First-principles data

- carbon-depositing step CCHCHCHC* → CHCHCHC* + C* on the (111) face of rhodium: harmonic transition-state theory on optB88-vdW//rev-vdW-DF2 (remark: the same calculation in rev-vdW-DF2 missed its lab check on barriers) log10 of the forward rate constant in s⁻¹ at 200 °C -4.8, log10 of the forward rate constant in s⁻¹ at 300 °C -1.8, log10 of the forward rate constant in s⁻¹ at 400 °C 0.4, log10 of the reverse rate coefficient in s⁻¹ per surface site at 300 °C, for unit coverages of the reacting species 4.1
- *CH₂NCH → *CH₂NC + *H on NiSi₂(111) (Si-terminated): harmonic transition-state theory on r2SCAN+rVV10//rev-vdW-DF2 (remark: the same calculation in rev-vdW-DF2 missed its lab check on barriers; the surface itself rearranges) log10 of the forward rate constant in s⁻¹ at 200 °C 2.2, log10 of the forward rate constant in s⁻¹ at 300 °C 4.4, log10 of the forward rate constant in s⁻¹ at 400 °C 5.9
- reaction Ti(N(CH3)2)3(Cp)* → Ti(cyclo[CCHCHCHCH])(N(CH3)2)3* + H* on Al-terminated Al3Ti(110): harmonic transition-state theory on RPBE//rev-vdW-DF2 (remark: the reactant is unbound in this method, so this means little) log10 of the forward rate constant in s⁻¹ at 200 °C -4.7, log10 of the forward rate constant in s⁻¹ at 300 °C -1.7, log10 of the forward rate constant in s⁻¹ at 400 °C 0.4
- the reaction MoO2(acac)* → MoO(acac)* + O* on Mo(321), acac: acetylacetonate: harmonic transition-state theory on rev-vdW-DF2 (remark: this method missed its lab check on barriers) log10 of the forward rate constant in s⁻¹ at 200 °C 9.9, log10 of the forward rate constant in s⁻¹ at 300 °C 10.5, log10 of the forward rate constant in s⁻¹ at 400 °C 10.8, log10 of the reverse rate coefficient in s⁻¹ per surface site at 300 °C, for unit coverages of the reacting species 2.6
- reaction Hf(N(CH3)2)2(NH2)* → Hf(N(CH3)2)2(NH)* + H* on Hf/N-terminated HfN(100): harmonic transition-state theory on optB88-vdW//rev-vdW-DF2 (remark: the same calculation in rev-vdW-DF2 missed its lab check on barriers; the program warned about an electronic state; the barrier may be too low, as DFT didn't follow the whole path) log10 of the forward rate constant in s⁻¹ at 200 °C 6.0, log10 of the forward rate constant in s⁻¹ at 300 °C 7.2, log10 of the forward rate constant in s⁻¹ at 400 °C 8.0, log10 of the reverse rate coefficient in s⁻¹ per surface site at 300 °C, for unit coverages of the reacting species -0.7
- decomposition of adsorbed SiCl to Cl and Si adatoms over cobalt/silicon-terminated CoSi(100): harmonic transition-state theory on optB88-vdW//rev-vdW-DF2 (remark: the same calculation in rev-vdW-DF2 missed its lab check on barriers) log10 of the forward rate constant in s⁻¹ at 200 °C 11.7, log10 of the forward rate constant in s⁻¹ at 300 °C 11.8, log10 of the forward rate constant in s⁻¹ at 400 °C 11.9, log10 of the reverse rate coefficient in s⁻¹ per surface site at 300 °C, for unit coverages of the reacting species 12.1
- reaction Al(acac)(CH3)2* → Al(CH3)2* + acac* on Ru(10-15), acac: acetylacetonate: harmonic transition-state theory on r2SCAN+rVV10//rev-vdW-DF2 (remark: the same calculation in rev-vdW-DF2 missed its lab check on barriers; only an estimate, as no saddle converged; further bonds break past the saddle) log10 of the forward rate constant in s⁻¹ at 200 °C 10.5, log10 of the forward rate constant in s⁻¹ at 300 °C 11.1, log10 of the forward rate constant in s⁻¹ at 400 °C 11.6, log10 of the reverse rate coefficient in s⁻¹ per surface site at 300 °C, for unit coverages of the reacting species 8.2, reactive sticking coefficient at 300 °C (log10) 0.0
- *RuCl₂(CO) → *RuCl(CO) + *Cl on RuAl(100) (Al-terminated): harmonic transition-state theory on r2SCAN+rVV10//rev-vdW-DF2 (remark: the same calculation in rev-vdW-DF2 missed its lab check on barriers) log10 of the forward rate constant in s⁻¹ at 200 °C 10.5, log10 of the forward rate constant in s⁻¹ at 300 °C 10.9, log10 of the forward rate constant in s⁻¹ at 400 °C 11.2, log10 of the reverse rate coefficient in s⁻¹ per surface site at 300 °C, for unit coverages of the reacting species 9.0
- SiH₃N(CH₃)₂* → N(CH₃)₂* + SiH₃* on Si-terminated PtSi(011) (b < a < c): harmonic transition-state theory on RPBE//rev-vdW-DF2 log10 of the forward rate constant in s⁻¹ at 200 °C 7.4, log10 of the forward rate constant in s⁻¹ at 300 °C 8.3, log10 of the forward rate constant in s⁻¹ at 400 °C 9.0, log10 of the reverse rate coefficient in s⁻¹ per surface site at 300 °C, for unit coverages of the reacting species -2.9, reactive sticking coefficient at 300 °C (log10) -7.8
- surface step H₂O(ads) → OH(ads) + H(ads) on CsCl-structured RuSi(110) with mixed Ru/Si termination: harmonic transition-state theory on r2SCAN+rVV10//rev-vdW-DF2 (remark: the same calculation in rev-vdW-DF2 missed its lab check on barriers) log10 of the forward rate constant in s⁻¹ at 200 °C 2.7, log10 of the forward rate constant in s⁻¹ at 300 °C 4.3, log10 of the forward rate constant in s⁻¹ at 400 °C 5.4, log10 of the reverse rate coefficient in s⁻¹ per surface site at 300 °C, for unit coverages of the reacting species 2.7, reactive sticking coefficient at 300 °C (log10) -6.1
- the reaction Hacac* → acac* + H* on Sc/Si-terminated ScSi(010) (axes c < a < b), Hacac: acetylacetone (enol), acac: acetylacetonate: harmonic transition-state theory on rev-vdW-DF2 (remark: this method missed its lab check on barriers; the program warned about an electronic state) log10 of the forward rate constant in s⁻¹ at 200 °C 6.1, log10 of the forward rate constant in s⁻¹ at 300 °C 7.3, log10 of the forward rate constant in s⁻¹ at 400 °C 8.2, log10 of the reverse rate coefficient in s⁻¹ per surface site at 300 °C, for unit coverages of the reacting species -0.6, reactive sticking coefficient at 300 °C (log10) 0.0
- H₂* + F* → HF* + H* on an Si-terminated tetragonal-phase MoSi₂(112) slab: harmonic transition-state theory on optB88-vdW//rev-vdW-DF2 (remark: the same calculation in rev-vdW-DF2 missed its lab check on barriers) base-10 logarithm of the per-site forward rate constant in s⁻¹ at 200 °C and unit coverages -8.8, base-10 logarithm of the per-site forward rate constant in s⁻¹ at 300 °C and unit coverages -5.7, base-10 logarithm of the per-site forward rate constant in s⁻¹ at 400 °C and unit coverages -3.5, log10 of the reverse rate coefficient in s⁻¹ per surface site at 300 °C, for unit coverages of the reacting species 5.9
- the reaction Si2H6* → SiH3SiH2* + H* on Si-terminated C54-TiSi2(111) precovered with 4.4 CH3CH(CH3)O per nm², 1.36 nm² cell: harmonic transition-state theory on r2SCAN+rVV10//rev-vdW-DF2 (remark: the same calculation in rev-vdW-DF2 missed its lab check on clean surfaces' barriers; the surface itself rearranges; the layer rearranges into a lower form than its reference; an adsorbed state may be short-lived; the layer has a lower arrangement that the search missed; counts from the reactant's rearranged layer; the top may be too high, as its layer is in a higher form than the reactant's; the search may have missed a lower arrangement of the layer; the barrier may be far too high, as the top wasn't joined to the reactant; no saddle, as the path falls straight to the products; further bonds break past the saddle) log10 of the forward rate constant in s⁻¹ at 200 °C 1.1, log10 of the forward rate constant in s⁻¹ at 300 °C 2.4, log10 of the forward rate constant in s⁻¹ at 400 °C 3.3
- the reaction CH2C(CH2)NC(CH3)NCCH2* → CH3C(N)NC(CH2)CH2* + CH2C* on Ni-terminated δ-Ni2Si(100) (axes b < a < c): harmonic transition-state theory on r2SCAN+rVV10//rev-vdW-DF2 (remark: the same calculation in rev-vdW-DF2 missed its lab check on barriers) log10 of the forward rate constant in s⁻¹ at 200 °C 0.0, log10 of the forward rate constant in s⁻¹ at 300 °C 2.4, log10 of the forward rate constant in s⁻¹ at 400 °C 4.1, log10 of the reverse rate coefficient in s⁻¹ per surface site at 300 °C, for unit coverages of the reacting species 0.1
- CH₃CH₂CH₂N(CH₃)CH₃(ads) → CH₃CHCH₂N(CH₃)CH₃(ads) + H(ads) on NiSi(111) with mixed Ni/Si termination: harmonic transition-state theory on r2SCAN+rVV10//rev-vdW-DF2 (remark: the same calculation in rev-vdW-DF2 missed its lab check on barriers) log10 of the forward rate constant in s⁻¹ at 200 °C 0.6, log10 of the forward rate constant in s⁻¹ at 300 °C 2.6, log10 of the forward rate constant in s⁻¹ at 400 °C 4.1, log10 of the reverse rate coefficient in s⁻¹ per surface site at 300 °C, for unit coverages of the reacting species -3.2, reactive sticking coefficient at 300 °C (log10) -1.9
- H-transfer step from adsorbed BHBr to the W(110) surface, BHBr* → BBr* + H*: harmonic transition-state theory on optB88-vdW//rev-vdW-DF2 (remark: the same calculation in rev-vdW-DF2 missed its lab check on barriers) log10 of the forward rate constant in s⁻¹ at 200 °C 10.3, log10 of the forward rate constant in s⁻¹ at 300 °C 10.8, log10 of the forward rate constant in s⁻¹ at 400 °C 11.1, log10 of the reverse rate coefficient in s⁻¹ per surface site at 300 °C, for unit coverages of the reacting species 9.2
- the reaction CH3N(CH)N* → CH3NN* + CH* on Pt(111): harmonic transition-state theory on optB88-vdW//rev-vdW-DF2 (remark: the same calculation in rev-vdW-DF2 missed its lab check on barriers) log10 of the forward rate constant in s⁻¹ at 200 °C 6.5, log10 of the forward rate constant in s⁻¹ at 300 °C 7.9, log10 of the forward rate constant in s⁻¹ at 400 °C 8.8, log10 of the reverse rate coefficient in s⁻¹ per surface site at 300 °C, for unit coverages of the reacting species 0.1
- *CH₃CH₂CH₃ → *CH₃CH₂CH₂ + *H on Mo₃Si(110) (Si-terminated): harmonic transition-state theory on RPBE//rev-vdW-DF2 (remark: the barrier may be too low, as DFT didn't follow the whole path; the reactant is unbound in this method, so this means little) log10 of the forward rate constant in s⁻¹ at 200 °C -1.8, log10 of the forward rate constant in s⁻¹ at 300 °C 0.5, log10 of the forward rate constant in s⁻¹ at 400 °C 2.1
- Al(C₂H₅)Cl(ads) → AlCl(ads) + C₂H₅(ads) on γ-TiAl(110) with Al termination: harmonic transition-state theory on rev-vdW-DF2 (remark: this method missed its lab check on barriers) log10 of the forward rate constant in s⁻¹ at 200 °C 8.2, log10 of the forward rate constant in s⁻¹ at 300 °C 8.9, log10 of the forward rate constant in s⁻¹ at 400 °C 9.4, log10 of the reverse rate coefficient in s⁻¹ per surface site at 300 °C, for unit coverages of the reacting species 11.6
- reaction Ir(acac)(CO)2* → Ir(acac)(CO)* + CO* on Ir(111), acac: acetylacetonate: harmonic transition-state theory on RPBE//rev-vdW-DF2 log10 of the forward rate constant in s⁻¹ at 200 °C 3.7, log10 of the forward rate constant in s⁻¹ at 300 °C 5.1, log10 of the forward rate constant in s⁻¹ at 400 °C 6.1, log10 of the reverse rate coefficient in s⁻¹ per surface site at 300 °C, for unit coverages of the reacting species 1.5, reactive sticking coefficient at 300 °C (log10) -5.3
- the reaction SiN(CH3)2* + H* → HN(CH3)2* + Si* on Si-terminated CoSi2(111): harmonic transition-state theory on RPBE//rev-vdW-DF2 base-10 logarithm of the per-site forward rate constant in s⁻¹ at 200 °C and unit coverages -0.8, base-10 logarithm of the per-site forward rate constant in s⁻¹ at 300 °C and unit coverages 1.7, base-10 logarithm of the per-site forward rate constant in s⁻¹ at 400 °C and unit coverages 3.5, log10 of the reverse rate coefficient in s⁻¹ per surface site at 300 °C, for unit coverages of the reacting species 5.7
- the reaction AlH2(Me-amd)* → AlH2* + Me-amd* on Al/Rh-terminated RhAl(110), Me-amd: N,N'-dimethylacetamidinate: harmonic transition-state theory on RPBE//rev-vdW-DF2 (remark: only an estimate, as no saddle converged; further bonds break past the saddle) log10 of the forward rate constant in s⁻¹ at 200 °C -10.0, log10 of the forward rate constant in s⁻¹ at 300 °C -6.2, log10 of the forward rate constant in s⁻¹ at 400 °C -3.6, log10 of the reverse rate coefficient in s⁻¹ per surface site at 300 °C, for unit coverages of the reacting species 8.6, reactive sticking coefficient at 300 °C (log10) -1.9
- the reaction NH2* → NH* + H* on Ni(111): harmonic transition-state theory on r2SCAN+rVV10//rev-vdW-DF2 (remark: the same calculation in rev-vdW-DF2 missed its lab check on barriers) log10 of the forward rate constant in s⁻¹ at 200 °C 6.5, log10 of the forward rate constant in s⁻¹ at 300 °C 7.7, log10 of the forward rate constant in s⁻¹ at 400 °C 8.5, log10 of the reverse rate coefficient in s⁻¹ per surface site at 300 °C, for unit coverages of the reacting species 4.3
- the reaction Al(CH3)2ClI* → Al(CH3)ClI* + CH3* on Al/Sc-terminated Al3Sc(111): harmonic transition-state theory on rev-vdW-DF2 (remark: this method missed its lab check on barriers; a lower path, on which other bonds change too, may exist; the saddle is mainly another motion than the bond's breaking) log10 of the forward rate constant in s⁻¹ at 200 °C 0.7, log10 of the forward rate constant in s⁻¹ at 300 °C 2.6, log10 of the forward rate constant in s⁻¹ at 400 °C 3.9, log10 of the reverse rate coefficient in s⁻¹ per surface site at 300 °C, for unit coverages of the reacting species -0.1